DFT results

oxygen vacancy with 2 incorporated fluorine atoms near the interface of amorphous HfO2 on amorphous SiO2 (z = 2.0 Å into amorphous HfO2, with z = 0 at interface 1) was studied in HSE (remark: one site in one model; not checked against measurements), where its total detachment energy of 2 F to free atoms at unchanged charge state 0 equals 11.90 eV and its total energy gain from adding 2 free F atoms, with the Fermi level at the bottom of the conduction band of amorphous HfO2 equals 10.28 eV.
Within HISS, an O vacancy with added 2 F near the interface of SiO2 on relaxed Si0.25Ge0.75(001) (z = 0.0 Å into amorphous SiO2, with z = 0 at interface 1) (remark: one site in one model; not checked against measurements) is found to have a total detachment energy of 2 F to free atoms at unchanged charge state 0 of 9.92 eV, a binding energy relative to 2 free F atoms (positive if bound), Fermi level at the VBM of Si0.25Ge0.75 of 9.92 eV, a binding energy of 2 F atoms with respect to free atoms, positive for bound, Fermi level at the middle of the Si0.25Ge0.75 band gap of 9.92 eV and an energy released on binding 2 free F atoms, EF = E_CBM of Si0.25Ge0.75 of 9.92 eV.
Within r²SCAN, an O vacancy with added 2 F near the interface of Al2O3 on Ga-terminated GaAs(001) (0.1 Å into the amorphous Al2O3 from interface 1, the upper cation-terminated (001) face of GaAs against Al2O3) (remark: one site in one model; includes a wider rearrangement of the stack; not checked against measurements) is found to have a total detachment energy of 2 F to free atoms at unchanged charge state 0 of 10.36 eV.
Within HISS, an O vacancy with 2 F atoms added near the interface between amorphous Al2O3 and monolayer WSe2 (z = 1.7 Å into amorphous Al2O3, with z = 0 at interface 1) (remark: one site in one model; a lower structure may be missing; not checked against measurements) is found to have a binding energy (positive if bound) relative to 2 free F atoms (Fermi level at the VBM of monolayer WSe2) of 10.91 eV.
a V_N–2F complex near the interface of Si3N4 on the polar Al0.25Ga0.75N faces (in the Al0.25Ga0.75N layer, 1.4 Å from its metal-polar (0001) boundary with Si3N4 (interface 1)) was studied in HISS (remark: one site in one model; not checked against measurements), where its total detachment energy of 2 F to free atoms at unchanged charge state +1 equals 8.97 eV, its total detachment energy of 2 F to free atoms at unchanged charge state 0 equals 8.71 eV, its total detachment energy of 2 F to free atoms at unchanged charge state -1 equals 9.54 eV, its binding energy relative to 2 free F atoms (positive if bound), Fermi level at the VBM of Al0.25Ga0.75N equals 6.80 eV, its binding energy of 2 F atoms with respect to free atoms, positive for bound, Fermi level at the middle of the Al0.25Ga0.75N band gap equals 8.97 eV and its energy released on binding 2 free F atoms, EF = E_CBM of Al0.25Ga0.75N equals 9.54 eV.
a missing oxygen atom with 2 added fluorine atoms near the Si(001)/Si4O5N2 interface (0.6 Å on the silicon side of interface no. 2) was studied in HSE (remark: one site in one model; a nearby site is lower; a lower state of another sort isn't counted; not checked against measurements), where its total detachment energy of 2 F to free atoms at unchanged charge state 0 equals 8.88 eV, its binding energy relative to 2 free F atoms (positive if bound), Fermi level at the VBM of Si equals 8.88 eV, its binding energy relative to 2 atomic F (positive if bound), Fermi level at the center of the Si bandgap equals 8.88 eV and its Eb relative to 2 isolated F atoms (Eb > 0 if bound), EF at the conduction band minimum of Si equals 8.88 eV.
Within HSE, an N vacancy with added 2 F near the interface of HfO2 on GaN(0001) (1.5 Å into the GaN from interface 1, the Ga face, (0001), of GaN against HfO2) (remark: one site in one model; not checked against measurements) is found to have a total detachment energy of 2 F to free atoms at unchanged charge state 0 of 9.14 eV and a total detachment energy of 2 F to free atoms at unchanged charge state -1 of 8.91 eV.
Within HSE, oxygen vacancy with 2 incorporated fluorine atoms near the interface of amorphous Al2O3 on amorphous SiO2 (z = 1.7 Å into amorphous SiO2, with z = 0 at interface 1) (remark: one site in one model; includes a wider rearrangement of the stack; its depth differs with its charge; not checked against measurements) is found to have a total detachment energy of 2 F to free atoms at unchanged charge state +2 of 6.61 eV and an energy required to remove 2 F as free atoms, with EF at the VBM of amorphous Al2O3 of 6.61 eV.